[HSE06] wurtzite gallium nitride, F(N)-Fe(Ga), charge +2, spin 5/2, about Cs symmetry, nucleus: F with 1 Fe at 2.10 Å and 3 Ga at 2.21 to 2.31 Å, part of the defect, 2.1 Å from the atom with the most spin (remark: in a test radical the isotropic part was over 25% off the all-electron value): smallest-magnitude ¹⁹F HFC tensor principal component = 46.0 MHz, intermediate-magnitude principal value of the ¹⁹F hyperfine tensor = 47.2 MHz, ¹⁹F hyperfine A-tensor eigenvalue with the largest absolute value = 93.1 MHz, core-polarization contribution to the isotropic ¹⁹F hyperfine constant = -12.6 MHz